DFT results

1. YbMgSn in #157: r2SCAN lattice constant a 7.588 angstrom, cell parameter along the c axis 4.663 angstrom
2. NaBaAgSnSe4(1 0 0) surface in #82, 3.7 Å slab: r2SCAN+SOC EA 3.8 eV
3. Ti2Co3Ga(10-10) surface in #164, 10.6 Å slab: MS-PBEl net magnetization 0.4 μ_B/atom
4. Au3SbBi2, slab model of the (100) surface, film thickness ca. 14 Å, Miller–Bravais indices {11-20} in the underlying hexagonal lattice: PBEsol DOS near EF (about ±0.2 eV) 0.435 states/eV per atom
5. Mg3PtPd(1 1 0) surface in #63, 8.8 Å slab: HSE06 (remark: doubtful: it includes the strain energy of another functional's geometry) specific surface energy 1.2 J m-2
6. NiC2N2SeS in #8: BEEF-vdW (remark: doubtful) conduction-band effective mass 1.59 mₑ
7. Ba2YZrO6 in #12, S(O) (5-fold site), 1/18 substitution: AM05 DOS near EF (about ±0.4 eV) 0.833 states/eV per atom
8. α-MoB2: r2SCAN+SOC DOS near EF (about ±0.4 eV) 0.471 states/eV per atom
9. GaAl5As2Sb4 in #156, Zn(Ga), 1/4 substitution: r2SCAN lattice constant a 4.223 angstrom, cell parameter along the c axis 21.00 angstrom, average nearest-neighbor distance at the 4-coordinate dopant site 2.599 angstrom, ΔV_atom/V_atom -0.296 %
10. CaZnSbH in R3m, (11-20) surface, 8.6 Å film: BLYP+D3(BJ) calculated smallest valence-to-conduction band gap at the same k-point 1.337 eV
11. CdHg2Zn3Te6 in #8, V(Zn)^{0} (site 1 of 3), 36-atom supercell, referenced to the pure elements: PBEsol formation energy E_f 2.1 eV
12. LuCuO2 in #194, Ti(Lu), 1/8 substitution: r2SCAN (remark: doubtful: the run may have ended in a false, metastable or unconverged electronic or spin state) energy of substitution 2.5 eV
13. ordered Cd0.2Zn0.8S(1 0 0) surface in #44, 3.8 Å slab: r2SCAN+D3(BJ) EA 3.2 eV
14. Hf2PtSe4Te2, Bi(Te) (next to 2 Hf and 1 Pt) in a sheet, 1/10 substitution: MS-B86bl (remark: doubtful) electron work function 4.5 eV
15. Sc2Pd2Pb in #127: PBEsol C33 145.4 GPa, C44 38.63 GPa, largest normal-mode wavenumber at the simulation cell's Brillouin-zone center 233.6 cm-1, polycrystalline Poisson's ratio ν (Hill average) 0.341, longitudinal sound velocity vl (polycrystalline) 4.191 km s⁻¹, polycrystalline transverse sound velocity 2.060 km s⁻¹
16. Co2FeSi in Fm-3m, Ru substituting for Co, 1 in 16: PBEsol energy of substitution 0.2 eV
17. Ir4Rh in #12, Pt(Rh), 1/6 substitution: optPBE-vdW DOS near EF (about ±0.4 eV) 1.041 states/eV per atom
18. Y2Au2Sn(1 0 0) surface in #136, 11.7 Å slab: r2SCAN mean nearest-neighbour distance 2.937 angstrom, vertical distance between the film's topmost and bottommost nuclei 10.18 angstrom, separation of the closest pair of atoms 2.856 angstrom
19. HfSTe in Pm: MVS (remark: doubtful: so small a gap may close between the k-points) calculated bandgap energy 0.0 eV
20. A15 Nb3Sn in #223, Li(Nb), 1/24 substitution: PBEsol DOS near EF (about ±0.4 eV) 0.992 states/eV per atom
21. Zr3Ge in #82, Nb(Zr) (13-fold site), 8.33% Nb-doped: PBEsol DOS near EF (about ±0.4 eV) 0.938 states/eV per atom
22. Sc2InAlC in #123: SevenNet-l3i5 (machine-learned potential) C44 52.74 GPa, polycrystalline Poisson's ratio ν (Hill average) 0.288
23. Ba4Mg3Ag(1 1 0) surface in #123, 14.8 Å slab: PBEsol electron work function 2.6 eV
24. Sr5Ga2Sn in #69, V(Ga)^{0}, 32-atom supercell: r2SCAN-L DOS near EF (about ±0.4 eV) 0.784 states/eV per atom